- Ge DB backed by three Ge atoms near the Ge(001)/GeO$_2$ interface, 1.5 Å into the Ge from interface 2, total charge 0, reaction: Ge-H + H2O → Ge-OH + H2: r²SCAN+rVV10 + transition-state theory with a kT/h prefactor (remark: one path at one site in one model; not checked against measurements) log10 of the ZPE-corrected forward rate constant in s⁻¹ at 125 °C -8.3, log10 of the ZPE-corrected forward rate constant in s⁻¹ at 400 °C 0.6
- a Ge dangling bond (backed by two Si and one Ge) near the interface of SiO2 on relaxed Si0.5Ge0.5(001), 0.5 Å into the Si0.5Ge0.5 from interface 2, total charge 0, reaction: Ge-H + H′2 → Ge-H′ + HH′: RPBE + transition-state theory with a kT/h prefactor (remark: one path at one site in one model; the same calculation in HSE06 missed its lab check) log10 of the ZPE-corrected forward rate constant in s⁻¹ at 125 °C -11.1, log10 of the ZPE-corrected forward rate constant in s⁻¹ at 400 °C -1.1, decadic logarithm of the ZPVE-corrected rate constant of the reverse reaction in s⁻¹ at 125 °C -11.0, decadic logarithm of the ZPVE-corrected rate constant of the reverse reaction in s⁻¹ at 400 °C -1.0
- dangling bond of As3≡Ga• type near the In$_{0.5}$Ga$_{0.5}$As(110)/Al$_2$O$_3$ interface, 1.2 Å into the In0.5Ga0.5As from interface 1, the upper (110) face of In0.5Ga0.5As against Al2O3, total charge 0, reaction: Ga-H → bare Ga + H on a nearby anion: HISS + transition-state theory with a kT/h prefactor (remark: one path at one site in one model; not checked against measurements) log10 of the ZPE-corrected forward rate constant in s⁻¹ at 125 °C -22.2, log10 of the ZPE-corrected forward rate constant in s⁻¹ at 400 °C -7.6, decadic logarithm of the ZPVE-corrected rate constant of the reverse reaction in s⁻¹ at 125 °C 2.0, decadic logarithm of the ZPVE-corrected rate constant of the reverse reaction in s⁻¹ at 400 °C 6.7